## Au2InBi in Pmmm
PET-OMat-S (machine-learned potential) results
remark: without LO-TO splitting
top zone-centre optical mode: 111 cm-1

## NbZrSr₂O₆ in C2/m, monoclinic
SevenNet-0 (machine-learned potential) results
remark: without LO-TO splitting
top zone-centre optical mode: 673 cm-1

## SnZn₂Te₃ in P3̄m1, trigonal
MACE-MPA-0 (machine-learned potential) results
remark: without LO-TO splitting
top zone-centre optical mode: 127 cm-1

## In₃AgFe₂ in P4/mmm, tetragonal
HSE06 results
remark: doubtful: it relaxed to a cell whose proportions differ from the given one's by over 8%; without LO-TO splitting
top zone-centre optical mode: 178 cm-1

## BaSbSe2F in P21/c
SevenNet-l3i5+D3(BJ) (machine-learned potential) results
remark: without LO-TO splitting
top zone-centre optical mode: 283 cm-1

## SnSi₃CGe₃ in P3m1, trigonal
PET-OMAD-S (machine-learned potential) results
remark: without LO-TO splitting
top zone-centre optical mode: 701 cm-1

## urea phase IV (CH₄N₂O), at 0.5 gigapascals
rVV10 results
remark: without LO-TO splitting
top zone-centre optical mode: 3479 cm-1

## MgNaSb in P4/nmm, tetragonal, uniaxial strain ε = -2% along [110]
PBEsol results
remark: without LO-TO splitting
top zone-centre optical mode: 282 cm-1

## InAlPd₂Ta₂ in P4̄m2, tetragonal
SevenNet-l3i5 (machine-learned potential) results
remark: without LO-TO splitting
top zone-centre optical mode: 275 cm-1

## CoFe₄Mn₃ in P2/m, monoclinic
MACE-MPA-0 (machine-learned potential) results
remark: without LO-TO splitting
top zone-centre optical mode: 258 cm-1

## Mg4ZnTe5 in R3m
PBEsol results
remark: without LO-TO splitting
top zone-centre optical mode: 284 cm-1

## TiLa₄AsTe₂ in P2/m, monoclinic
MACE-MPA-0 (machine-learned potential) results
remark: without LO-TO splitting
top zone-centre optical mode: 147 cm-1